DFT results

Compound	Symmetry	Functional	Theoretical E_g [eV]
Y2WN2	#129	r²SCAN	0.00
AsSe2	#5	HSE	1.27